La7PmBi7IO32 (#1) (spin-restricted) was studied in r²SCAN, where its volume equals 15 Å³ per atom.

Within r²SCAN+rVV10, the cesium palladium telluride Cs2Pd3Te4 (#69) is found to have a magnetic moment of 0.0 μB per atom.

Within r²SCAN, intermetallic LaCo2Al9 (#191) is found to have a bulk modulus of 85 GPa.

Within r²SCAN, CaSiF6 (R-3) is found to have a volume of 14 Å³ per atom.

Within r²SCAN+rVV10, Sr7Cd4As4Te5 (#166) is found to have a magnetic moment of 0.0 μB per atom.

intermetallic CoPd2Pt2(100) surface (#10) was studied in r²SCAN, where its surface energy equals 1.8 J/m².

Within r²SCAN, intermetallic ZnAl (#166) is found to have a formation energy of 0.0 eV per atom.

Within r²SCAN, the tantalum selenide Ta2Se (#12) is found to have a formation energy of -0.5 eV per atom.

Within r²SCAN, a (0001) slab of lanthanum samarium oxide La5Sm3O12 (#156) is found to have a surface energy of 0.9 J/m².

Within r²SCAN+rVV10, intermetallic CuZn3Al2 (#194) is found to have a magnetic moment of 0.0 μB per atom.

the potassium tantalum vanadium oxide K6Ta5V5O28 (#8) was studied in HSE06, where its theoretical band gap equals 3.4 eV.

Within r²SCAN, ordered CoSe0.5S1.5 (#6) is found to have a magnetic moment of 0.3 μB per atom.